First-principles data

Ga3AlSb2As2 (P3m1); PET-OMat-S (machine-learned potential); elastic tensor component C44: 25.48 GPa
hexagonal ordered Mg0.75Zn0.25Se (P-6m2, #187); MACE-MPA-0 (machine-learned potential); elastic tensor component C44: 28.87 GPa